Simulation summary

Within Tersoff (force field), lonsdaleite Ge ((10-10) plane strained biaxially by -0.8%) is found to have an E(ε) − E(0) of 1.615 meV/atom and a half-trace of the in-plane stress tensor (compression negative) of -1.450 GPa.
BaSnNb2O6 in P4/mmm (-3% biaxial strain in the (001) plane, other dimensions held) was studied in SevenNet-0 (machine-learned potential), where its E(ε) − E(0) equals 34.05 meV/atom and its half-trace of the in-plane stress tensor (compression negative) equals -14.02 GPa.
wurtzite GaAs in P63mc (+1.5% biaxial strain in the (0001) plane) was studied in GFN1-xTB (tight binding), where its E(ε) − E(0) equals 4.056 meV/atom and its half-trace of the in-plane stress tensor (compression negative) equals 1.756 GPa.
Sn2In3 in #69 (ε_biax = +2.4% in the (001) plane, all other strains zero) was studied in PBEsol (remark: doubtful), where its E(ε) − E(0) equals 8.901 meV/atom.
Within Stillinger-Weber (force field), Zn4SSe2Te in #25 (-1% strain applied along the [100] axis) is found to have an E(ε) − E(0) of 0.761 meV/atom and a uniaxial stress (tension positive) of -1.020 GPa.
Within LDA, cubic ZrCs2I6 ((001) plane strained biaxially by -0.8%) is found to have an E(ε) − E(0) of 0.401 meV/atom and a half-trace of the in-plane stress tensor (compression negative) of -0.211 GPa.
Within SevenNet-l3i5 (machine-learned potential), MoWCr2N4 in #156 ((0001) plane strained biaxially by -1%) is found to have an E(ε) − E(0) of 3.821 meV/atom and a half-trace of the in-plane stress tensor (compression negative) of -6.718 GPa.
Li4NH in #88 ((100) plane strained biaxially by -1%) was studied in MACE-MPA-0 (machine-learned potential), where its E(ε) − E(0) equals -2.511 meV/atom and its half-trace of the in-plane stress tensor (compression negative) equals 0.238 GPa.